| crystal | space group | system | functional | remark | result |
|---|---|---|---|---|---|
| Li2CdGeO4 | Pmn21 | - | DFT-r2SCAN | - | density 4.69 g/cc; formation energy with respect to competing phases -17 meV per atom; energy of cohesion 4.35 eV atom⁻¹ |
| Hf2Si2SbAs | Pmma | (001) surface, slab: large | RPBE | - | E_ads(H) from RPBE -0.02 eV; energy of adsorption of OH (GGA-RPBE) 0.46 eV; RPBE adsorption energy difference ΔE_H − ΔE_OH -0.48 eV |
| delafossite copper gallium oxide | - | - | DD-r2SCANH with spin-orbit coupling | - | difference between the lowest direct and fundamental band gaps (E_dir − Eg) in DD-r2SCANH 1.31 eV |
| (100)-oriented ordered Li₂Rh₂Pd₄Ge₁.₅Si₁.₅ surface | C2/m, No. 12 | - | RPBE | on (100), C next to Pd, O to Si | RPBE energy barrier for CO₂ dissociation from the molecularly adsorbed state 1.16 eV; RPBE energy of the CO₂ dissociation transition state relative to the gas-phase molecule and clean surface 1.02 eV |
| Ba₂YInO₅ | Ima2, No. 46 | - | DFT-r2SCAN | - | shear modulus 44 GPa; elastic modulus 113 GPa |
| LiGeO2F | C2/m | - | r2SCAN+rVV10 | - | ΔHf -2.4 eV atom⁻¹ |
| LiTi₃CN₃ | Pm-3m, No. 221 | - | DFT-r2SCAN | - | density 4.57 g/cc; formation energy with respect to competing phases 137 meV per atom; energy of cohesion 6.08 eV atom⁻¹; DOS at EF 0.16 per eV per atom |
| HfTaN₂ | P4/mmm, No. 123 | - | DFT-r2SCAN | - | net spin moment 0.0 Bohr magnetons per atom |
| Sc2TaS6 | P-31m | (10-12) surface | r2SCAN+D4 | - | γ_surf 0.2 J/m2 |
| Tl₂GeO₃ | Aem2, No. 39 | - | DFT-r2SCAN | - | net spin moment 0.0 Bohr magnetons per atom |
| (10-1)-oriented sodium cerate surface | C2/m, No. 12 | - | DFT-r2SCAN | - | γ_surf 0.6 J/m2 |
| (111)-oriented Dy₁₀TiSi₉O₃₄ surface | Cm, No. 8 | - | DFT-r2SCAN | - | γ_surf 1.2 J/m2 |
| Al₂₃GeB₈N₃₂ | P1, No. 1 | - | DFT-r2SCAN | - | mean atomic volume 10 Å³ per atom |
| V₃CP | Cmcm, No. 63 | - | DFT-r2SCAN | - | net spin moment 0.0 Bohr magnetons per atom |
| CsPt₈Si₈ | P-1, No. 2 | - | DFT-r2SCAN | - | mean atomic volume 19 Å³ per atom |
| Rb₃W₂Si₂N₈ | P-4m2, No. 115 | - | DFT-r2SCAN | - | shear modulus 43 GPa; elastic modulus 116 GPa |